First-principles data

According to PBE, InAlP2 in R3m (+2% biaxial strain in the (0001) plane, other dimensions held) has a mean NN distance of 2.468 Å, a shortest In–X distance (X in the first shell) of 2.558 Å and a maximum first-shell In–neighbour separation r_max of 2.605 Å.

At the PBEsol level, SrNi2Ge2 in I4/mmm (on the lattice of LaNi2Ge2) shows a mean NN distance of 2.520 Å and an average nearest-neighbor distance at the 18-coordinate Sr site of 3.255 Å.